Relaxed structures from a DFT study of Bi on Al's site in ScAl7N8 (Cm)

They can include metastable forms and reference structures, such as a clean host or a free molecule. Learned potentials proposed many of the starting structures, and made any amorphous part.

A periodic cell (Al55BiN64Sc8), relaxed in r2SCAN with forces of up to 0.11 eV/Å left:
128
Lattice="-10.0372 -6.3218 -0.0035 10.0372 -6.3218 0.0035 0.0141 -6.3218 10.9645" pbc="T T T"
N -2.935 -9.471 0.019
Al 0.057 -9.498 0.021
N 1.98 -9.479 0.001
Sc 5.019 -9.432 0.013
N -2.499 -6.322 0.033
Sc -0.102 -6.322 0.008
N 2.029 -6.322 0.004
Al 5.042 -6.322 0.039
N 6.997 -6.322 0.026
N -2.935 -3.173 0.019
N 1.98 -3.166 0
Sc 5.019 -3.212 0.013
Al 0.056 -3.146 0.021
Al 2.526 -7.877 0.947
Al 2.526 -4.767 0.946
Al -2.454 -11.057 0.95
N -0.567 -10.988 0.988
Al 2.487 -11.037 0.975
N -0.475 -8.052 1.033
Al -2.33 -7.958 0.983
Al -7.551 -7.93 0.972
Al 7.582 -7.908 0.954
N 4.421 -7.788 1.003
N 4.421 -4.855 1.002
Al -2.331 -4.686 0.983
N -0.475 -4.591 1.034
N -0.568 -1.656 0.988
N -5.716 -8.025 1.146
N -5.715 -4.622 1.143
Al -4.99 -11.082 2.757
N -3.076 -11.075 2.758
N 1.908 -11.052 2.784
Al 0.013 -11.049 2.766
Al 5.066 -11.049 2.819
Al -10.025 -7.916 2.763
N -8.13 -7.914 2.78
Al -4.971 -7.917 2.817
N -3.063 -7.886 2.754
Al 0.079 -7.931 2.782
N 1.974 -7.92 2.781
Al 5.047 -7.883 2.761
N 6.961 -7.891 2.762
N -3.063 -4.758 2.754
Al 0.078 -4.712 2.782
N 1.974 -4.724 2.782
N -5.635 -6.322 3.547
Al 2.506 -12.644 3.646
N -0.628 -9.484 3.559
N 4.412 -6.321 3.565
N -0.628 -3.159 3.559
Al -2.45 -12.644 3.667
N -0.538 -12.643 3.675
Al -7.446 -9.475 3.668
N -5.528 -9.493 3.694
Al -2.503 -9.486 3.65
Al 2.591 -9.49 3.672
N 4.509 -9.473 3.696
Al 7.534 -9.48 3.654
Al -2.419 -6.322 3.663
N -0.502 -6.322 3.669
Al 2.532 -6.322 3.658
N -2.955 -12.644 5.491
Al 0.043 -12.644 5.514
N 1.999 -12.644 5.504
Sc 5.018 -12.644 5.494
N -7.973 -9.472 5.48
Al -4.965 -9.466 5.506
N -3.019 -9.479 5.505
Sc -0.002 -9.481 5.488
N 2.064 -9.493 5.483
Al 5.072 -9.499 5.509
N 7.018 -9.486 5.508
Sc 10.035 -9.485 5.492
N -2.95 -6.322 5.482
Al 0.043 -6.322 5.521
N 1.997 -6.322 5.509
Sc 5.007 -6.321 5.503
Al -2.455 -14.208 6.428
Al 2.569 -14.239 6.428
Al -2.454 -11.079 6.428
Al 7.572 -11.08 6.437
Al -7.482 -11.036 6.419
Al 2.569 -11.048 6.428
N -5.605 -10.927 6.413
N 4.432 -8.038 6.416
Al -2.465 -7.885 6.434
Al 2.555 -7.929 6.422
N -0.575 -14.133 6.468
N -0.574 -11.154 6.468
N 4.452 -10.975 6.48
N -5.585 -7.99 6.477
N -0.59 -7.805 6.471
N -0.59 -4.838 6.471
Al -4.989 -11.019 8.146
Al 5.048 -7.946 8.149
N -3.071 -14.222 8.248
Al 0.081 -14.218 8.215
N 1.976 -14.22 8.235
N -3.071 -11.065 8.249
Al 0.081 -11.07 8.214
N 1.976 -11.068 8.234
N -8.136 -11.05 8.216
Al 5.051 -11.046 8.242
Al -4.986 -7.919 8.238
Al 0.012 -7.896 8.227
N 1.901 -7.916 8.219
Al 0.011 -4.748 8.227
N 6.963 -11.045 8.254
N -3.074 -7.921 8.25
N -5.69 -12.643 8.753
Al -7.521 -12.643 9.046
N -0.516 -12.644 8.968
N -5.63 -9.499 9.029
N 4.407 -9.466 9.033
N -0.62 -6.322 9.033
Al -2.43 -15.793 9.149
N -0.519 -15.794 9.147
Al 2.521 -15.813 9.12
Al -2.369 -12.644 9.084
Al 7.531 -12.644 9.137
Al -2.43 -9.494 9.149
N -0.519 -9.494 9.147
Al 2.521 -9.475 9.12
Al 2.57 -12.644 9.157
N 4.5 -12.644 9.159
N -7.891 -12.644 10.945
Bi -4.92 -12.646 10.928
Sc -9.996 -12.644 10.95

A periodic cell (Al55BiN64Sc8, charge -4), relaxed in r2SCAN:
128
Lattice="-10.0372 -6.3218 -0.0035 10.0372 -6.3218 0.0035 0.0141 -6.3218 10.9645" pbc="T T T"
N -2.893 -9.485 0
Al -0.018 -9.482 0.003
Sc -5.026 -9.318 0.004
Al 5.033 -6.321 0.024
N 7.003 -6.322 0.004
Sc -5.027 -3.324 0.005
N -2.894 -3.159 0
Al -0.018 -3.161 0.004
Bi -4.626 -6.323 0.061
Al -2.497 -11.049 0.932
Al -2.384 -7.923 0.947
Al 2.573 -7.917 0.908
Al 7.54 -7.917 0.936
Al -2.383 -4.72 0.948
Al 2.573 -4.727 0.908
N -0.604 -10.991 0.984
Al 2.362 -11.026 0.966
N -0.503 -8.046 1.038
Al -7.675 -7.94 0.962
N 4.468 -7.813 0.957
N 4.467 -4.828 0.956
N -0.502 -4.597 1.038
N -0.604 -1.653 0.984
N 4.033 -10.673 1.33
N -6.002 -8.287 1.325
Al -5.011 -11.059 2.741
Al -4.988 -7.859 2.721
Al 5.026 -7.906 2.745
Al -4.988 -4.785 2.72
N -3.089 -11.067 2.751
Al -0.066 -11.059 2.773
N 1.787 -11.076 2.818
N -8.25 -7.891 2.815
N -3.048 -7.883 2.768
Al 0.091 -7.936 2.757
N 1.995 -7.93 2.758
N 6.949 -7.898 2.755
Al 9.971 -7.907 2.776
N -3.049 -4.762 2.767
Al 0.09 -4.707 2.758
N 1.995 -4.714 2.759
Al 2.462 -12.644 3.625
Al -2.525 -9.469 3.639
N -0.651 -9.47 3.553
Al 2.63 -9.537 3.61
Al 7.512 -9.497 3.643
Al -7.408 -9.43 3.609
N -5.685 -6.322 3.553
Al -2.399 -6.322 3.646
Al 2.564 -6.322 3.64
N 4.44 -6.321 3.596
N -0.652 -3.174 3.554
Al -2.536 -12.644 3.677
N -0.633 -12.644 3.681
N -5.495 -9.468 3.708
N 4.544 -9.497 3.711
N -0.472 -6.322 3.666
N -3.016 -12.644 5.502
Al 0.017 -12.644 5.488
N 1.964 -12.644 5.496
N -7.962 -9.471 5.453
N -3.007 -9.46 5.494
Sc 0.018 -9.474 5.459
N 2.076 -9.495 5.455
Al 5.088 -9.543 5.487
N 7.031 -9.506 5.497
Al -4.95 -9.422 5.484
Sc -5.005 -6.321 5.451
N -2.932 -6.322 5.468
Al 0.079 -6.322 5.512
N 2.037 -6.322 5.507
Sc 0.017 -3.17 5.459
Sc -5.122 -12.644 5.633
Al -2.484 -14.219 6.404
Al 2.568 -14.235 6.402
N -0.594 -14.143 6.424
Al -2.484 -11.069 6.404
N -0.594 -11.144 6.423
Al 2.568 -11.052 6.402
Al 7.576 -11.084 6.421
Al -7.434 -11.022 6.446
N -5.575 -10.821 6.409
N 4.463 -8.144 6.412
Al -2.462 -7.882 6.417
Al 2.603 -7.944 6.449
N -0.589 -7.8 6.447
N -0.589 -4.844 6.447
N 4.447 -11.014 6.468
N -5.59 -7.951 6.465
N -3.065 -14.236 8.206
Al 0.064 -14.221 8.175
N 1.957 -14.215 8.202
N -3.065 -11.052 8.205
Al 0.064 -11.067 8.175
N 1.956 -11.073 8.202
Al 10.026 -11.064 8.213
N -8.188 -11.023 8.202
Al -5.013 -11.041 8.2
Al 5.023 -11.041 8.241
N 6.945 -11.046 8.23
Al -5.014 -7.924 8.238
N -3.092 -7.92 8.227
Al -0.012 -7.902 8.21
N 1.849 -7.943 8.205
Al 5.024 -7.924 8.204
N -5.866 -12.644 8.305
N -0.503 -12.644 8.898
Al -7.523 -12.644 9.008
Al -2.383 -12.644 9.038
N -5.68 -9.477 9.015
N 4.357 -9.489 9.018
N -0.661 -6.322 8.993
Al -2.457 -15.785 9.134
N -0.556 -15.789 9.11
Al 2.486 -15.808 9.113
Al 2.557 -12.644 9.142
N 4.489 -12.643 9.135
Al 7.498 -12.644 9.116
Al -2.457 -9.502 9.135
N -0.556 -9.498 9.11
Al 2.486 -9.48 9.113
N 1.886 -15.779 10.915
N -7.991 -12.644 10.908
N -2.286 -12.643 10.901
Sc -0.105 -12.643 10.945
Sc 10.012 -12.643 10.933
N 1.886 -9.509 10.915
N 2.065 -12.644 10.959

A periodic cell (Al55BiN64Sc8, charge -3, atomic moments summing to 0.6 μB), relaxed in r2SCAN:
128
Lattice="-10.0372 -6.3218 -0.0035 10.0372 -6.3218 0.0035 0.0141 -6.3218 10.9645" pbc="T T T"
N -2.892 -9.485 0
Al 0.013 -9.492 0.008
Sc -5.018 -9.329 0.007
Al 5.039 -6.318 0.024
N 7.008 -6.321 0.006
Sc -5.025 -3.312 0.012
N -2.897 -3.162 0.003
Al 0.016 -3.149 0.01
Al -2.486 -11.049 0.932
Al -2.35 -7.943 0.945
Al 2.573 -7.912 0.914
Al 7.549 -7.916 0.936
Al -2.348 -4.699 0.949
Al 2.569 -4.734 0.915
N -0.595 -10.986 0.991
Al 2.403 -11.034 0.985
N -0.481 -8.053 1.035
Al -7.631 -7.922 0.979
N 4.467 -7.813 0.953
N 4.463 -4.82 0.954
N -0.478 -4.588 1.036
N -0.595 -1.655 0.991
N 4.102 -10.742 1.323
N -5.914 -8.16 1.288
Al -5.005 -11.061 2.727
N -3.086 -11.068 2.748
N -3.07 -7.878 2.741
Al 5.033 -7.904 2.731
N -3.068 -4.765 2.742
Al -0.045 -11.053 2.774
N 1.815 -11.066 2.829
Al 5.036 -11.069 2.79
N -8.216 -7.902 2.821
Al -5.002 -7.886 2.784
Al 0.09 -7.936 2.762
N 1.992 -7.928 2.764
N 6.952 -7.896 2.752
Al 9.995 -7.912 2.776
Al 0.09 -4.708 2.764
N 1.991 -4.717 2.766
Al 2.477 -12.643 3.641
Al -2.527 -9.469 3.634
N -0.654 -9.468 3.555
Al 2.623 -9.519 3.633
Al 7.51 -9.495 3.638
Al -7.423 -9.45 3.636
N -5.664 -6.318 3.581
Al -2.415 -6.322 3.639
Al 2.553 -6.323 3.64
N 4.43 -6.32 3.559
N -0.652 -3.174 3.556
Al -2.501 -12.643 3.66
N -0.602 -12.644 3.678
N -5.51 -9.488 3.719
N 4.535 -9.468 3.735
N -0.486 -6.322 3.66
N -2.98 -12.643 5.486
Al 0.032 -12.643 5.494
N 1.981 -12.643 5.508
Sc 5.027 -12.642 5.491
N -7.962 -9.477 5.468
Al -4.962 -9.459 5.508
N -3.018 -9.468 5.491
Sc 0.018 -9.474 5.463
N 2.079 -9.488 5.47
Al 5.079 -9.502 5.519
N 7.024 -9.497 5.496
N -2.939 -6.322 5.466
Al 0.061 -6.323 5.51
N 2.019 -6.322 5.504
Sc 4.972 -6.323 5.537
Sc 0.013 -3.169 5.465
Al -2.462 -14.216 6.403
Al 2.57 -14.239 6.416
N -0.577 -14.14 6.434
Al -2.464 -11.07 6.404
N -0.578 -11.145 6.434
Al 7.572 -11.081 6.422
Al -7.454 -11.032 6.435
Al 2.572 -11.046 6.416
N -5.584 -10.898 6.425
N 4.456 -8.064 6.438
Al -2.466 -7.886 6.419
Al 2.586 -7.934 6.441
N 4.451 -10.985 6.478
N -5.588 -7.979 6.473
N -0.592 -7.805 6.451
N -0.591 -4.841 6.45
N -3.045 -14.234 8.202
Al 0.074 -14.222 8.187
N 1.965 -14.217 8.215
N -3.051 -11.054 8.205
Al 0.074 -11.064 8.187
N 1.965 -11.068 8.215
N -8.172 -11.038 8.203
Al -4.999 -11.039 8.205
Al 5.034 -11.036 8.249
N 6.953 -11.045 8.233
Al -5.005 -7.929 8.246
N -3.085 -7.921 8.231
Al -0.003 -7.898 8.213
N 1.867 -7.926 8.209
Al 5.045 -7.919 8.22
Al -0.003 -4.746 8.212
N -5.8 -12.639 8.586
N -0.495 -12.643 8.917
Al -2.361 -12.644 9.046
N -5.669 -9.485 9.013
N 4.371 -9.481 9.018
N -0.649 -6.322 9
Al -2.443 -15.788 9.135
N -0.538 -15.793 9.119
Al 2.499 -15.813 9.116
Al -7.544 -12.641 9.055
Al 2.566 -12.643 9.147
N 4.497 -12.642 9.136
Al 7.508 -12.644 9.118
Al -2.445 -9.5 9.138
N -0.538 -9.494 9.121
Al 2.502 -9.472 9.117
Bi -4.631 -12.661 10.849
N 1.921 -15.791 10.93
N -7.993 -12.639 10.938
N -2.299 -12.639 10.946
Sc 10.014 -12.642 10.946
N 1.928 -9.491 10.935
Sc -0.089 -12.643 10.955
N 2.071 -12.643 10.963

A periodic cell (Al55BiN64Sc8, charge -1, atomic moments summing to 0.6 μB), relaxed in r2SCAN:
128
Lattice="-10.0372 -6.3218 -0.0035 10.0372 -6.3218 0.0035 0.0141 -6.3218 10.9645" pbc="T T T"
N -2.928 -9.473 0.019
Al 0.05 -9.501 0.024
Sc -5.029 -9.415 0.018
N -2.439 -6.322 0.019
Sc -0.102 -6.322 0.01
N 2.04 -6.322 0.006
Al 5.036 -6.322 0.035
N 6.998 -6.322 0.023
Sc -5.03 -3.229 0.019
N -2.928 -3.171 0.019
N 1.968 -3.156 0
Al 0.049 -3.143 0.024
Al -2.475 -11.052 0.947
Al 2.545 -7.89 0.936
Al 2.545 -4.753 0.936
Al 2.468 -11.06 0.983
N -0.584 -10.986 0.993
N -0.475 -8.055 1.036
Al -2.336 -7.954 0.972
Al -7.57 -7.905 0.98
Al 7.563 -7.914 0.951
N 4.441 -7.818 0.978
N 4.44 -4.825 0.977
Al -2.336 -4.69 0.972
N -0.476 -4.588 1.036
N -0.584 -1.657 0.993
N -5.775 -7.981 1.206
N -5.775 -4.663 1.206
Al -4.998 -11.072 2.743
N -3.07 -7.879 2.75
Al 5.039 -7.894 2.746
N -3.07 -4.766 2.75
N -3.084 -11.071 2.759
Al -0.01 -11.051 2.77
N 1.875 -11.059 2.8
Al 5.048 -11.07 2.826
N -8.162 -7.906 2.797
Al -4.989 -7.896 2.823
Al 0.082 -7.933 2.777
N 1.979 -7.924 2.777
N 6.954 -7.894 2.763
Al 10.027 -7.914 2.774
Al 0.082 -4.711 2.777
N 1.979 -4.72 2.777
Al -2.515 -9.478 3.644
N -0.639 -9.477 3.559
Al 7.522 -9.488 3.648
N -5.646 -6.322 3.602
Al 2.537 -6.322 3.65
N 4.415 -6.322 3.554
N -0.64 -3.166 3.559
Al -2.47 -12.643 3.666
N -0.563 -12.643 3.68
Al 2.495 -12.644 3.658
Al -7.445 -9.465 3.661
N -5.529 -9.489 3.699
Al 2.592 -9.501 3.664
N 4.508 -9.477 3.702
Al -2.417 -6.322 3.658
N -0.496 -6.322 3.668
N -2.97 -12.643 5.49
Al 0.032 -12.644 5.514
N 1.983 -12.644 5.515
Sc 5.029 -12.644 5.52
N -7.976 -9.471 5.478
Al -4.97 -9.461 5.503
N -3.023 -9.476 5.501
Sc -0.003 -9.481 5.481
N 2.061 -9.495 5.481
Al 5.068 -9.505 5.507
N 7.014 -9.489 5.505
Sc 10.034 -9.485 5.485
N -2.941 -6.322 5.481
Al 0.045 -6.322 5.519
N 2.003 -6.322 5.507
Sc 4.988 -6.322 5.507
Al -2.465 -14.21 6.421
Al 2.565 -14.239 6.43
Al -2.464 -11.077 6.422
Al 7.571 -11.078 6.434
Al -7.478 -11.032 6.422
Al 2.564 -11.048 6.429
N -5.603 -10.917 6.409
N 4.435 -8.049 6.412
Al -2.466 -7.887 6.431
Al 2.559 -7.934 6.425
N -0.584 -14.136 6.463
N -0.583 -11.151 6.463
N 4.446 -10.974 6.487
N -5.591 -7.991 6.483
N -0.592 -7.806 6.466
N -0.592 -4.838 6.465
N -3.068 -14.222 8.237
Al 0.078 -14.222 8.209
N 1.969 -14.22 8.234
N -3.069 -11.066 8.237
Al 0.078 -11.066 8.209
N 1.968 -11.068 8.234
N -8.152 -11.044 8.209
Al -4.999 -11.016 8.156
N 6.958 -11.043 8.249
Al 5.038 -7.95 8.16
N -3.079 -7.923 8.246
Al 0.002 -7.898 8.224
N 1.885 -7.922 8.212
Al 0.002 -4.746 8.224
Al 5.042 -11.042 8.253
Al -4.995 -7.924 8.25
N -5.739 -12.643 8.662
Al -7.544 -12.644 9.041
N -0.502 -12.644 8.957
N -5.649 -9.494 9.025
N 4.388 -9.473 9.028
N -0.636 -6.322 9.021
N -0.527 -15.793 9.145
Al 2.512 -15.815 9.122
Al -2.35 -12.644 9.068
Al 7.518 -12.644 9.134
N -0.527 -9.494 9.145
Al 2.512 -9.473 9.122
Al -2.439 -15.79 9.153
Al 2.567 -12.644 9.156
N 4.496 -12.644 9.151
Al -2.439 -9.497 9.153
Bi -4.831 -12.646 10.786
N -7.946 -12.644 10.927
N 1.982 -15.809 10.964
Sc 0.006 -6.322 10.952

A periodic cell (Al55BiN64Sc8, charge +1, atomic moments summing to 0.7 μB), relaxed in r2SCAN with forces of up to 0.16 eV/Å left:
128
Lattice="-10.0372 -6.3218 -0.0035 10.0372 -6.3218 0.0035 0.0141 -6.3218 10.9645" pbc="T T T"
N -2.938 -9.478 0.016
Al 0.048 -9.49 0.022
N 1.981 -9.473 0.006
Sc 5.028 -9.42 0.005
N -2.668 -6.322 0.03
Sc -0.044 -6.322 0.004
N 2.042 -6.322 0.005
Al 5.049 -6.321 0.039
N 7.002 -6.322 0.022
N -2.939 -3.166 0.016
Al 0.048 -3.154 0.022
N 1.981 -3.17 0.005
Sc 5.028 -3.222 0.005
Al -2.452 -11.062 0.953
N -0.566 -10.98 0.988
Al 2.472 -11.035 0.976
Al -2.363 -7.971 0.989
N -0.509 -8.024 1.018
Al -7.566 -7.929 0.972
Al 2.535 -7.878 0.953
Al 7.585 -7.904 0.956
N 4.424 -7.79 1.004
N 4.425 -4.852 1.004
Al 2.535 -4.765 0.952
Al -2.362 -4.673 0.989
N -0.509 -4.619 1.018
N -0.566 -1.663 0.988
N -5.699 -7.993 1.125
N -5.698 -4.649 1.126
Al -4.985 -11.086 2.759
N -3.074 -11.076 2.757
N 1.916 -11.05 2.783
Al 5.071 -11.051 2.832
Al 0.016 -11.047 2.765
Al -10.021 -7.918 2.762
N -8.121 -7.915 2.779
Al -4.967 -7.914 2.827
N -3.067 -7.89 2.758
Al 0.065 -7.926 2.776
N 1.963 -7.918 2.774
Al 5.052 -7.878 2.762
N 6.963 -7.89 2.761
N -3.067 -4.754 2.758
Al 0.065 -4.718 2.777
N 1.963 -4.725 2.774
N -5.633 -6.321 3.545
N -0.628 -9.481 3.554
N 4.403 -6.321 3.559
N -0.628 -3.162 3.555
Al -2.44 -12.644 3.662
N -0.527 -12.643 3.674
Al 2.509 -12.643 3.651
Al -7.453 -9.48 3.669
N -5.534 -9.495 3.685
Al -2.503 -9.491 3.654
Al 2.584 -9.485 3.672
N 4.503 -9.47 3.689
Al 7.534 -9.475 3.658
Al -2.425 -6.322 3.667
N -0.511 -6.322 3.668
Al 2.522 -6.321 3.655
N -2.949 -12.643 5.486
Al 0.046 -12.643 5.516
N 2.001 -12.643 5.506
Sc 5.015 -12.643 5.497
N -7.975 -9.474 5.48
Al -4.97 -9.471 5.507
N -3.022 -9.479 5.506
Sc -0.006 -9.484 5.487
N 2.062 -9.492 5.484
Al 5.067 -9.494 5.51
N 7.015 -9.486 5.51
Sc 10.031 -9.481 5.49
N -2.953 -6.322 5.483
Al 0.039 -6.322 5.519
N 1.992 -6.321 5.507
Sc 5.015 -6.321 5.49
Al -2.452 -14.209 6.42
Al 2.566 -14.239 6.43
Al -2.452 -11.078 6.421
Al 7.573 -11.081 6.438
Al -7.487 -11.038 6.414
Al 2.566 -11.047 6.43
N -5.606 -10.943 6.425
N 4.431 -8.021 6.428
Al -2.465 -7.884 6.435
Al 2.55 -7.927 6.417
N -0.573 -14.129 6.474
N -0.573 -11.157 6.473
N 4.45 -10.971 6.481
N -5.587 -7.994 6.477
N -0.587 -7.808 6.47
N -0.587 -4.835 6.47
Al -4.975 -10.997 8.148
N -3.07 -14.228 8.244
Al 0.072 -14.216 8.22
N 1.968 -14.213 8.239
N -8.124 -11.054 8.218
N -3.07 -11.06 8.244
Al 0.072 -11.072 8.22
N 1.968 -11.074 8.239
Al 5.055 -11.05 8.239
Al 5.063 -7.969 8.15
Al -4.982 -7.915 8.235
Al 0.015 -7.894 8.226
N 1.914 -7.911 8.221
Al 0.015 -4.75 8.226
N 6.965 -11.043 8.256
N -3.072 -7.923 8.252
N -5.659 -12.644 8.816
N -0.547 -12.644 8.996
N -5.631 -9.495 9.033
N 4.407 -9.47 9.036
N -0.614 -6.322 9.036
Al -2.423 -15.798 9.147
N -0.514 -15.796 9.148
Al 2.517 -15.807 9.119
Al -7.541 -12.644 9.059
Al -2.396 -12.644 9.065
Al 7.536 -12.644 9.132
Al -2.424 -9.489 9.147
N -0.514 -9.491 9.148
Al 2.518 -9.48 9.119
Al 2.582 -12.643 9.151
N 4.506 -12.643 9.159
N -7.889 -12.643 10.949
Bi -4.946 -12.644 10.945
Sc -10.006 -12.644 10.957

A periodic cell (Al55BiN64Sc8, charge -2), relaxed in r2SCAN:
128
Lattice="-10.0372 -6.3218 -0.0035 10.0372 -6.3218 0.0035 0.0141 -6.3218 10.9645" pbc="T T T"
N -2.904 -9.489 0.012
Al 0.038 -9.502 0.021
Sc -5.014 -9.337 0.005
N -2.391 -6.327 0.001
Sc -0.094 -6.325 0.005
N 2.055 -6.322 0.009
Al 5.042 -6.317 0.037
N 7.008 -6.326 0.016
Sc -5.036 -3.318 0.036
N -2.913 -3.178 0.02
Al 0.048 -3.143 0.028
N 1.967 -3.148 0.005
Al -2.476 -11.058 0.941
Al 2.574 -7.905 0.927
Al 7.555 -7.923 0.943
Al 2.568 -4.748 0.929
N -0.586 -10.99 0.997
Al 2.445 -11.04 1.003
N -0.472 -8.056 1.038
Al -2.332 -7.957 0.952
Al -7.577 -7.884 0.985
N 4.466 -7.818 0.963
N 4.46 -4.804 0.965
Al -2.341 -4.705 0.958
N -0.471 -4.593 1.036
N -0.586 -1.657 0.995
N -5.797 -7.937 1.231
N -5.868 -4.513 1.321
Al -4.997 -11.068 2.732
N -3.071 -7.878 2.738
Al 5.039 -7.901 2.738
N -3.068 -4.77 2.746
N -3.081 -11.072 2.756
Al -0.026 -11.055 2.778
N 1.839 -11.063 2.832
Al 5.04 -11.053 2.842
N -8.173 -7.905 2.808
Al -4.994 -7.877 2.824
Al 0.094 -7.94 2.772
N 1.992 -7.929 2.772
N 6.957 -7.899 2.759
Al 10.021 -7.914 2.775
Al 0.091 -4.711 2.772
N 1.989 -4.721 2.774
Al -2.519 -9.475 3.638
N -0.647 -9.474 3.56
Al 7.521 -9.495 3.642
N -5.648 -6.313 3.621
Al -2.412 -6.324 3.648
Al 2.55 -6.326 3.645
N 4.427 -6.32 3.555
N -0.639 -3.171 3.557
Al -2.482 -12.648 3.665
N -0.579 -12.649 3.683
Al 2.492 -12.639 3.661
Al -7.439 -9.462 3.657
N -5.523 -9.482 3.694
Al 2.617 -9.511 3.656
N 4.531 -9.456 3.748
N -0.485 -6.326 3.663
N -2.972 -12.647 5.489
Al 0.035 -12.644 5.509
N 1.982 -12.644 5.52
Sc 5.039 -12.644 5.526
N -7.971 -9.473 5.475
Al -4.968 -9.456 5.497
N -3.022 -9.474 5.496
Sc 0.011 -9.484 5.475
N 2.073 -9.493 5.483
Al 5.081 -9.502 5.532
N 7.03 -9.501 5.503
N -2.928 -6.328 5.475
Al 0.057 -6.329 5.516
N 2.016 -6.328 5.506
Sc 4.984 -6.332 5.525
Sc 0.003 -3.169 5.476
Al -2.454 -14.218 6.408
Al 2.569 -14.239 6.429
Al -2.467 -11.078 6.417
Al 7.58 -11.085 6.433
Al -7.467 -11.033 6.423
Al 2.573 -11.048 6.43
N -5.594 -10.908 6.398
N 4.453 -8.058 6.444
Al -2.46 -7.892 6.431
Al 2.58 -7.939 6.438
N -0.572 -14.139 6.452
N -0.583 -11.15 6.457
N 4.452 -10.981 6.493
N -5.588 -7.991 6.486
N -0.585 -7.812 6.463
N -0.584 -4.845 6.46
N -3.037 -14.232 8.211
Al 0.084 -14.227 8.201
N 1.973 -14.219 8.231
N -3.064 -11.074 8.233
Al 0.083 -11.065 8.203
N 1.971 -11.069 8.233
N -8.16 -11.04 8.202
Al -5.004 -11.008 8.157
N 6.961 -11.05 8.245
N -3.077 -7.931 8.244
Al 0.006 -7.902 8.223
N 1.885 -7.922 8.218
Al 5.056 -7.942 8.211
Al 0.002 -4.749 8.22
Al 5.042 -11.048 8.259
Al -4.997 -7.933 8.259
N -5.761 -12.626 8.605
N -0.482 -12.646 8.944
Al -7.544 -12.633 9.045
N -5.659 -9.495 9.021
N 4.381 -9.493 9.023
N -0.635 -6.326 9.013
Al -2.435 -15.792 9.146
N -0.526 -15.797 9.135
Al 2.509 -15.816 9.123
Al -2.328 -12.658 9.054
Al 7.52 -12.65 9.13
N -0.525 -9.497 9.143
Al 2.515 -9.475 9.126
Al 2.574 -12.645 9.158
N 4.501 -12.649 9.15
Al -2.44 -9.507 9.158
Bi -4.76 -12.741 10.709
N -7.964 -12.629 10.929
N 1.955 -15.8 10.951
Sc 10.032 -12.644 10.954

A periodic cell (Al27BiN32Sc4, charge -4), relaxed in r2SCAN with forces of up to 0.10 eV/Å left:
64
Lattice="-5.0116 6.3218 5.4805 5.0116 6.3218 -5.4805 -5.0257 6.3218 -5.484" pbc="T T T"
Al 0.024 11.064 -8.153
N -0.674 9.503 -7.468
Al -2.519 9.462 -7.328
Al -2.477 12.641 -7.265
N -0.57 12.64 -7.277
Sc -0.051 9.221 -5.495
Al -4.932 9.373 -5.497
N 2.043 9.411 -5.454
N -3.023 9.453 -5.49
N -3.015 15.834 -5.486
Al -4.926 15.914 -5.494
N -3.148 6.323 -5.367
N 2.596 6.318 -5.397
N -2.963 12.642 -5.444
Sc -5.071 12.64 -5.21
N -5.626 14.512 -4.652
N -5.629 10.772 -4.647
Al -2.412 11.037 -4.583
N -0.543 11.101 -4.605
Al -2.414 14.244 -4.58
Al 2.653 7.909 -4.486
Al -2.565 7.851 -4.449
N -5.501 7.997 -4.426
N -5.501 17.284 -4.421
N -0.793 8.006 -4.141
N -5.743 12.645 -2.952
Al -4.998 10.943 -2.888
Al -4.999 14.342 -2.897
N -3.052 11.001 -2.801
Al 0.009 11.066 -2.825
N -3.056 14.279 -2.797
N 1.934 4.758 -2.683
Al -4.989 7.893 -2.676
N 1.932 7.881 -2.685
N -3.114 4.736 -2.592
Al 0.018 4.749 -2.58
N -3.12 7.901 -2.588
Al 0.015 7.895 -2.578
N -0.638 12.642 -2.117
N -5.687 9.451 -1.99
Al -7.459 12.64 -1.912
Al -2.435 3.138 -1.793
N -0.525 3.068 -1.783
Al -2.465 6.32 -1.764
Al -7.53 9.499 -1.849
Al -2.432 9.499 -1.795
N -0.521 9.577 -1.775
Al -2.528 12.639 -1.844
N -0.583 6.321 -1.741
Bi -5.136 12.633 -0.622
Sc -0.193 12.639 -0.077
Al -4.963 6.321 0.018
N -2.971 9.549 0.026
Sc -5.063 9.736 -0.02
N -3.015 6.32 0.066
Al -2.456 4.675 0.94
N -5.557 7.863 0.878
Al -2.454 7.964 0.94
Al -7.567 11.119 1.029
Al -2.359 11.05 0.996
N -5.784 10.992 1.324
N -3.119 4.714 2.729
Al -5.001 7.896 2.657
N -3.119 7.925 2.73
